DFT results

At the r²SCAN+rVV10 level, CH7F5N4Zr (Pnma) shows a hole mass along the a-axis of 16 mₑ.